First-principles data

| formula | system | functional | remark | result |
|---|---|---|---|---|
| clean rutile SnO2(110) surface | O atom (in C5HF6O2; bonded to C, and to Sn of the surface; one of 2 alike) of reacted hexafluoroacetylacetone (enol) (split into C5HF6O2 (on Sn) and H (on O)), coverage = 0.78/nm2 | r²SCAN+rVV10 | other products may be lower | bonded O–C distance 1.26 Å; r(O_ads–Sn_surf) 2.10 Å; height h above the top non-H atom of the adsorbate-free slab 0.6 Å |
| clean (001)-oriented monoclinic HfO2 surface | O atom (bonded to C, and to 2 Hf of the surface) of intact adsorbed CoCp(CO)2, coverage = 0.95/nm2 | r²SCAN+rVV10 | the surface is metastable, as it has a lower form; a bond of the surface opens | bonded O–C distance 1.31 Å; r(O_ads–Hf_surf) 2.23 Å; height h above the top non-H atom of the adsorbate-free slab 0.3 Å |